Calculated properties

formula & symmetry & system & method & remark & result \\
\hline
AlF$_3$ & - & recoil event initiated on the fluorine sublattice, α-AlF3 structure, bonded to 2 Al, 176-atom cell at 0 K, kicked about 3° off the line of one of its bonds, towards that neighbour, 3° from pointing at a bonded neighbour, 124° from the c axis, on a line that passes 0.1 Å from the Al atom 1.8 Å ahead & r2SCAN molecular dynamics & the pseudopotentials are a few % off in the closest collision & farthest excursion of the struck atom (after a recoil of 51.4 eV) 0.97 Å; farthest excursion of the struck atom (after a recoil of 56.3 eV) 0.99 Å \\
migration of Al along a Σ3 [1-10](112) symmetric tilt grain boundary in fcc-Rh & - & - & r2SCAN & this method missed its lab check & energy of the substitutional Al above the most stable state of Al there 0.00 eV; energy of the pair of substitutional Al and a vacancy on Rh sites above the most stable state of Al there 1.50 eV; energy of the Al interstitial or interstitialcy above the most stable state of Al there 1.58 eV \\
Pt adatom/4H-SiC(0001):H (one H on each outermost Si) & - & - & r2SCAN+rVV10 & this method missed its lab check on barriers; it has partly or wholly broken a bond of the surface & hopping diffusion barrier in the easiest direction 0.267 eV \\
Cr impurity at the coincidence interface of (111)-oriented Cu and (0001)-oriented Ru & - & one solute atom per 0.72 nm², matched at 13:12 surface cells, rotated by 16.1°, Ru strained by -2.7% and -2.7% & PBEsol & the same calculation in r2SCAN missed its lab check; an idealized interface, with no sites tried inside the Ru; the conductor would break within itself first & Rice-Wang change in the work of separation per solute atom (negative if embrittling) (solute on the Cu fracture surface) 0.52 eV \\
InGaZnO$_4$ & P2/m & vanadium dopant on a Ga site, Ga and Zn ordered in rows, charge 0, spin 1, about Cs symmetry, nucleus: Zn with 4 O at 1.98 to 2.00 Å, 3.18 Å from the atom with the most spin, mean of 2 alike & HSE06 & the isotropic part lacks core polarization & isotropic ⁶⁷Zn hyperfine coupling a 4.07 MHz; axial ⁶⁷Zn hyperfine coupling b (A∥ = a + 2b) 0.17 MHz \\
isolated Mn adatom at the A step of stepped Hf(0001) (square microfacet) & - & - & transition-state theory on PBEsol & the same calculation in r2SCAN+rVV10 missed its lab check on barriers; a lower route may have been missed; functionals disagree on its spin & rate per path of hopping along the step's foot (25 °C) 91 s⁻¹; rate per path of hopping along the step's foot (100 °C) 15000 s⁻¹; rate per path of hopping along the step's foot (250 °C) 5.3e+06 s⁻¹; rate per path of hopping along the step's foot (400 °C) 1.4e+08 s⁻¹ \\
(001)-oriented ferroelectric PbZr$_{0.5}$Ti$_{0.5}$O$_3$ film (P4mm) sandwiched between short-circuited rhodium-terminated RhAl(001) electrodes & - & 16 cation planes thick, ending in (Zr,Ti)O2 below and PbO above, ordered alloy, CsCl-type RhAl strained to fit the film, abrupt single-domain model, at the top electrode & TASK on r2SCAN+rVV10 geometries & the same calculation in r2SCAN+rVV10 missed its lab check; the electrode is strained by up to 5.2%; a band edge is near the Fermi level in r2SCAN+rVV10, so carriers may spill into the film; includes any change in the interface's bonding & change in the electron barrier on polarization switching (pointing away from the electrode minus toward it) 0.60 eV \\
transition state for the gas-phase protolysis reaction Al(CH$_3$)(OH)$_2$ + H$_2$O → Al(OH)$_3$ + CH$_4$ & - & singlet path & ωB97X-D3(BJ) & - & H-C distance (forming bond) 1.49 Å; H-C Mayer bond order (forming bond) 0.37 \\
theta-Al2O3 & C2/m & F on O's site next to F on O's site, in its lowest form at each charge & r2SCAN & the pair may not be bound; not checked against measurements & lowest principal value of the elastic dipole (positive if it expands the crystal) (charge +2, Fermi level at the valence band top) 0.7 eV; middle principal value of the elastic dipole (positive if it expands the crystal) (charge +2, Fermi level at the valence band top) 5.8 eV; highest principal value of the elastic dipole (positive if it expands the crystal) (charge +2, Fermi level at the valence band top) 7.5 eV \\
elementary step HCOOH* → HCOO* + H* on the Ru(0001) surface precovered by 3.1 Me-amd nm⁻² & - & 1.59 nm² cell, Me-amd: N,N'-dimethylacetamidinate & r2SCAN+rVV10//rev-vdW-DF2 & not checked against measurements & reaction energy (each species adsorbed separately) -1.46 eV \\
amorphous InGaZnO_x (In/Ga/Zn molar ratio 3/1/1) & - & In atom (bonded to 6 O; 3.61 Å from the defect) at an O vacancy (charge +2; the missing O was bonded to 4 In; nearest metals In at 2.2 Å, In at 2.6 Å, In at 2.7 Å, In at 3.1 Å and In at 3.6 Å) & LAK on r2SCAN geometries & such values missed their lab check, which had only other elements; a learned potential made the glass & quadrupole coupling C_Q of ¹¹⁵In 148 MHz \\
reactant complex of the gas-phase abstraction Ni(tmeda)Cl2 + Cl → Ni(CH3N(CH2)CH2CH2N(CH3)CH3)Cl2 + HCl & - & doublet; tmeda: tetramethylethylenediamine & PW6B95-D3(BJ)//ωB97X-D3(BJ) & not checked against measurements; spin-contaminated & enthalpy at 298 K relative to the separated reactants -96.2 kJ/mol \\
reaction MoO2(acac)2* → MoO2(CH3C(O)CHC(CH2)O)(acac)* + H* on Mo(321) precovered with 9.0 NH per nm² & - & 1.67 nm² cell, acac: acetylacetonate & rev-vdW-DF2 & this method missed its lab check on clean surfaces' barriers; the layer rearranges into a higher form than its reference, and a lower one may exist; the search may have missed a lower arrangement of the layer & activation barrier from the adsorbed reactant 0.46 eV; energy of the transition state relative to the gas-phase reactant -3.34 eV \\
breaking of the silicon–silicon bond in SiH(SiH$_3$)(OH)-SiH$_3$ (a molecular model of silicon) by the F⁻ anion with the NH$_4$⁺ cation in water & - & 3 further explicit waters, etchant at 1 mol/L, its parts already together, associative path & PBE0-D3(BJ)/SMD//B3LYP-D4 & this method missed its lab check; the change with temperature is unreliable & log10 of the Eyring rate per bond in s⁻¹ (80 °C, 1 mol/L of preassociated etchant) 2.1 \\
amorphous InGaZnO_x (In/Ga/Zn molar ratio 1/1/4) & - & hydroxyl's O at interstitial H (charge +1) & r2SCAN with a full core hole & such values missed their lab check; a learned potential made the glass; most sites include a lasting rearrangement of the glass & centroid of the O K-edge absorption (over 528 to 548 eV, with 1 eV broadening, calibrated to ZnO's measured peak, mean over the 6 sites where it's bonded to 1 In and 2 Zn) 539.53 eV; centroid of the O K-edge absorption (over 528 to 548 eV, with 1 eV broadening, calibrated to ZnO's measured peak, mean over the 5 sites where it's bonded to 3 Zn) 539.42 eV; shift of the onset of the O K-edge absorption (relative to the same atom without the defect, mean over 23 sites) 1.75 eV; shift of the onset of the O K-edge absorption (relative to the same atom without the defect, lowest of 23 sites) 1.24 eV; shift of the onset of the O K-edge absorption (relative to the same atom without the defect, highest of 23 sites) 2.39 eV; scatter (1σ) of the shift of the onset of the O K-edge absorption (over 23 sites) 0.25 eV \\
transition state in the aqueous oxidation of the Ge-H bond of GeH2(GeH3)-H (a cluster model of germanium) by peracetic acid with HF & - & 3 further explicit waters, etchant at 1 mol/L, its parts already together, one-step oxidation; at this point: Ge-O forms, H-O forms, Ge-H breaks, O-O breaks and 2 H transfers & ωB97M-V/SMD//B3LYP-D4 & probably too high, as this functional overestimates saddles with a long O-O bond & Ge-H Wiberg bond order (bond to the leaving group) 0.67; intrinsic atomic orbital charge on the central Ge 0.33 e; intrinsic atomic orbital charge on the leaving H 0.01 e; Ge-O Wiberg bond order (forming bond) 0.11 \\